Simulation summary

r²SCAN run on reduced-density amorphous InGaZnO4 (ρ = 5.24 g cm⁻³), O atom (bonded to 3 In and 1 Zn; to 3 In without the defect; 3.29 Å from the defect) at an O vacancy holding one H (charge -1; as H on metal; the missing O was bonded to 1 In, 1 Ga and 1 Zn; nearest metals Zn at 1.5 Å, Ga at 1.9 Å, In at 2.2 Å, Zn at 2.7 Å and In at 3.1 Å) (remark: such values missed their lab check; a learned potential made the glass; metals trap two of the electrons, and in HSE06 such forms are almost never as stable as charge +1) finished: ¹⁷O QCC (C_Q) = -2.87 MHz, quadrupolar asymmetry parameter ηQ = 0.69